First-principles data

Within PW6B95-D3(BJ)//ωB97X-D3(BJ) (ωB97X-V for some structures), an intermediate of the gas-phase ligand exchange NiCl2 + SiH2Cl2 → NiHCl + SiHCl3 (triplet, with both the old and the new bonds) (remark: not checked against measurements) is found to have an enthalpy at 298 K relative to the separated reactants of 14.8 kJ/mol.
Within PBE0-D3(BJ)//ωB97X-D3(BJ), an intermediate of the gas-phase ligand exchange AlH(CH3CH(CH3)O)(CH3) + BH3 → AlH2(CH3CH(CH3)O) + BH2CH3 (spin multiplicity 1, containing both the breaking and the forming bonds) (remark: not checked against measurements) is found to have an enthalpy at 298 K relative to the separated reactants of -138.5 kJ/mol.
Within PW6B95-D3(BJ)//ωB97X-D3(BJ), the reactant-side complex (gas-phase oxidative addition, RhCl(CO)2 + Cl2 → RhCl3(CO)2) (singlet state) (remark: not checked against measurements) is found to have an enthalpy at 298 K relative to the separated reactants of -62.3 kJ/mol.
Within r²SCAN-D4//ωB97X-D3(BJ), the reactant complex of the gas-phase protolysis Pt(MeCp)(CH3)Cl2 + HCl → Pt(MeCp)Cl3 + CH4 (in the singlet electronic state) (remark: not checked against measurements) is found to have an enthalpy at 298 K relative to the separated reactants of -36.4 kJ/mol.